- MnNi6Se8 in Fm-3m, no. 225: DFT (PBEsol) net magnetization 0.19 Bohr magnetons per atom
- InN8ScY6 in R-3m, no. 166: DFT (PBEsol) enthalpy of formation -1.64 eV/atom
- w-BN in P63mc: rev-vdW-DF2 energy relative to the P63/mmc phase 14.20 meV atom⁻¹
- Hf2ZrTiO8 in P-42m, +2.4% biaxial strain in the (001) plane: HSEsol calculated direct gap Eg,dir 5.077 eV